As1 Li3 (Fm3̄m), using the Li₃Sb cell parameters by revPBE+D3(BJ)+SOC => directionally averaged hole effective mass (harmonic mean) 0.315 m_0
ordered GeS₀.₅Te₀.₅ (R3m), under biaxial strain of +1.5% in the (0001) plane by PBE+rVV10L => directionally averaged hole effective mass (harmonic mean) 0.161 m_0
wurtzite BeSe (P63mc) by DFT-r2SCAN => directionally averaged hole effective mass (harmonic mean) 0.457 m_0
Na2O (Fm-3m), at 15 GPa by PBE+D3 (remark: doubtful) => directionally averaged hole effective mass (harmonic mean) 4.093 m_0
NaNCO (R3m), +1% biaxial strain in the (0001) plane by DFT-PBEsol => directionally averaged hole effective mass (harmonic mean) 2.488 m_0, E_strained − E_unstrained 0.141 meV atom⁻¹, mean in-plane stress (negative in compression) 0.372 GPa
ordered In₀.₅Sc₀.₅N (P4̄m2), using the InGaN₂ cell parameters by DFT-PBE => directionally averaged hole effective mass (harmonic mean) 0.983 m_0
spinel CdAl₂S₄ by DFT-r2SCAN => directionally averaged hole effective mass (harmonic mean) 0.679 m_0
Al2 N4 Sc1 Y1 (P4mm) by MS2 => directionally averaged hole effective mass (harmonic mean) 0.385 m_0
zircon-type ZrSiO₄ by DFT-PBEsol => directionally averaged hole effective mass (harmonic mean) 2.355 m_0, maximum zone-centre vibrational frequency of the computational cell 999.0 cm^-1
sellaite (MgF₂) by DFT-PBE => directionally averaged hole effective mass (harmonic mean) 3.036 m_0
zinc-blende GaP (F-43m), at 1 GPa by vdW-DF2 => directionally averaged hole effective mass (harmonic mean) 0.213 m_0 [expt.: GaP (cubic, F-43m) at ambient pressure: hole mass = 0.6 m_e]
Pb2STe (R-3m) by DFT-PBEsol (remark: doubtful) => directionally averaged hole effective mass (harmonic mean) 0.105 m_0
KAs4O6Br (P6/mmm), on the lattice of KAs4O6Cl by MS2 => directionally averaged hole effective mass (harmonic mean) 1.080 m_0
periclase (MgO), sheared by +3% between the [001] and [110] axes by DFT-r2SCAN => directionally averaged hole effective mass (harmonic mean) 0.916 m_0, E_strained − E_unstrained 4.118 meV atom⁻¹, shear stress τ 4.762 GPa
rock salt CaS (Fm3̄m), uniaxial ε_[001] = +2.4%, ε_⊥ = 0 by DFT-PBEsol => directionally averaged hole effective mass (harmonic mean) 0.481 m_0, E_strained − E_unstrained 5.007 meV atom⁻¹, uniaxial stress (tension positive) 2.865 GPa
cubic ZnS, under biaxial strain of +1.5% in the (001) plane by DFT-r2SCAN => directionally averaged hole effective mass (harmonic mean) 0.397 m_0, E_strained − E_unstrained 2.354 meV atom⁻¹, mean in-plane stress (negative in compression) 1.296 GPa [expt.: unstrained ZnS (zincblende, F-43m): hole mass = 0.59 m_e (300 K)]